Computed values

crystal & system & functional & remark & result \\
\hline
a-InGaZnO$_{4}$ obtained at a quenching rate of 270 K ps⁻¹ & O atom (neighbours Ga at 1.86 Å (which has 4 O), Ga at 1.90 Å (4 O), Zn at 2.10 Å (4 O)), pristine, quenched model 8 & DFT (r2SCAN) & not checked against measurements; a learned potential made the glass & initial-state O 1s binding-energy shift (relative to its element's mean in the defect-free film) 0.58 eV \\
amorphous oxide with a metal composition of In:Ga:Zn = 2:1:1 & O atom (neighbours Ga at 1.90 Å (which has 5 O), In at 2.05 Å (4 O), In at 2.20 Å (5 O), In at 2.38 Å (7 O); 2.59 Å from the defect) at an O vacancy holding one H (charge +1; as H on metal; the missing O was bonded to 3 In and 1 Zn; nearest metals Zn at 1.9 Å, In at 2.2 Å, In at 2.4 Å, In at 2.6 Å and In at 3.5 Å) & DFT (r2SCAN) & not checked against measurements; a learned potential made the glass; without the cell's charged background, about 0.2 eV higher per unit of positive charge; with the core hole its sign may differ & initial-state O 1s binding-energy shift (relative to its element's mean in the defect-free film) 0.12 eV; initial-state O 1s binding-energy shift (relative to the same atom without the defect) 0.31 eV \\